{"formula": "CaMgO8Te2", "sg": "P2/c", "xc": "r²SCAN+rVV10", "shear modulus of elasticity [GPa]": 51, "elastic modulus (E) [GPa]": 131}
{"formula": "Eu2O4V", "sg": "I4/mmm", "xc": "DFT-r2SCAN", "shear modulus of elasticity [GPa]": 83, "elastic modulus (E) [GPa]": 212}
{"formula": "Al4C5Ti2", "sg": "R-3m", "xc": "DFT-r2SCAN", "shear modulus of elasticity [GPa]": 132, "elastic modulus (E) [GPa]": 324}
{"formula": "AgAsCaO4", "sg": "Cmcm", "xc": "DFT-r2SCAN", "shear modulus of elasticity [GPa]": 38, "elastic modulus (E) [GPa]": 101}
{"formula": "Mg18O27TiZn8", "sg": "R-3m", "xc": "DFT-r2SCAN", "shear modulus of elasticity [GPa]": 95, "elastic modulus (E) [GPa]": 241}
{"formula": "Hf2O7Sr3", "sg": "Pbcn", "xc": "r²SCAN+rVV10", "shear modulus of elasticity [GPa]": 65, "elastic modulus (E) [GPa]": 170}
{"formula": "HfTe10Ti4", "sg": "P-3m1", "xc": "r²SCAN+rVV10", "shear modulus of elasticity [GPa]": 21, "elastic modulus (E) [GPa]": 51}
{"formula": "La3Mg5", "sg": "Cmmm", "xc": "DFT-r2SCAN", "shear modulus of elasticity [GPa]": 19, "elastic modulus (E) [GPa]": 48}
{"formula": "CaGe2NaRu", "sg": "C2/m", "xc": "DFT-r2SCAN", "shear modulus of elasticity [GPa]": 33, "elastic modulus (E) [GPa]": 82}
{"formula": "Ge4O10Ti", "sg": "P-1", "xc": "DFT-r2SCAN", "shear modulus of elasticity [GPa]": 141, "elastic modulus (E) [GPa]": 355}
{"formula": "Cu2Ga2Se3Te", "sg": "C2", "xc": "DFT-r2SCAN", "shear modulus of elasticity [GPa]": 31, "elastic modulus (E) [GPa]": 80}
{"formula": "Ga4Sb2SeSn", "sg": "I-42m", "xc": "DFT-r2SCAN", "shear modulus of elasticity [GPa]": 31, "elastic modulus (E) [GPa]": 77}
{"formula": "W2TeS3", "sg": "Imm2", "xc": "r²SCAN+rVV10", "shear modulus of elasticity [GPa]": 28, "elastic modulus (E) [GPa]": 70}
{"formula": "STi3", "sg": "Cmcm", "xc": "DFT-r2SCAN", "shear modulus of elasticity [GPa]": 80, "elastic modulus (E) [GPa]": 203}